Calculated properties

Formula & Symmetry & System & Method & Remark & Electron band mass [m₀] & expt. \\
\hline
GeN8Si5 & Pm & - & GLLB-SC & - & 0.43 & - \\
LaO3Y & Cm & +2% biaxial strain in the (001) plane, other dimensions held & DFT-LDA & - & 1.11 & - \\
O10SbTa3 & Pm & -1.6% uniaxial strain along [100] & DFT (PBEsol) & doubtful & 1.20 & - \\
CSi & P-6m2 & -2% uniaxial strain along [1-100] & LAK & - & 0.46 & unstrained CSi (phase not stated): electron mass 0.6 m_e (mean value) \\
antifluorite Li2Te & Fm-3m & - & vdW-DF-C09 & - & 0.36 & - \\
GeSiS2Se2 & C2 & - & DFT (PBEsol) & - & 0.53 & - \\
R-Nb2O5 & - & -1% uniaxial strain along [100] & PW91 & - & 0.71 & unstrained Nb2O5 (phase not stated): electron mass 3 m_e (density-of-states) \\
Al7GaP8 & Pm & +1% uniaxial strain along [010] & LAK & doubtful & 0.34 & - \\
cubic BaZrO3 & Pm-3m & +1.5% shear strain between [001] and [110] & optB88-vdW & - & 0.51 & - \\
O6Sn3Ti & P4/mmm & - & DFT (PBEsol) & doubtful & 0.70 & - \\
YNbO4 & P-4m2 & - & DFT (PBE) & doubtful & 0.63 & - \\
S8Sn3Zr & - & nanosheet, +1.2% biaxial strain in its plane & DFT (PBE) & - & 0.37 & - \\
GeSiO4 & Cc & +0.8% biaxial strain in the (001) plane & DFT (PBEsol) & - & 0.57 & - \\
Sr2Bi2O4BrCl & Amm2 & -1.5% biaxial strain in the (001) plane & DFT (PBEsol) & doubtful & 0.63 & - \\
Ge3N8Si3 & Pm & -1% biaxial strain in the (010) plane & DFT (PBEsol) & - & 0.38 & - \\
GeN2OSi & Cc & +2% uniaxial strain along [100], other dimensions held & DFT (PBE) & - & 0.42 & - \\
Cd5Zn3S4Se4 & Cm & - & revTPSS & - & 0.11 & - \\
CdS & P63mc & - & DFT (PBE) & - & 0.12 & CdS (phase not stated): electron mass 0.204 m_e (300 K, zincblende and wurtzite not distinguished) \\
ZrSnO4 & C2 & +1% biaxial strain in the (001) plane & r2SCAN meta-GGA & - & 0.73 & - \\
Br6K2Se & Fm-3m & +1.5% biaxial strain in the (001) plane & DFT (PBEsol) & - & 0.32 & - \\
Cs2SnGeBr6 & P4/m & - & WC & - & 0.10 & - \\
Ge4HfO16Si2Sn & C2/m & +4.5% shear strain between [001] and [010] & DFT (PBEsol) & - & 0.31 & - \\
SSeSn & Cm & +2% biaxial strain in the (001) plane, other dimensions held & DFT-LDA & - & 0.38 & - \\
Ge2SSe & - & nanosheet, +2.4% biaxial strain in its plane & DFT (PBE) & doubtful & 0.23 & - \\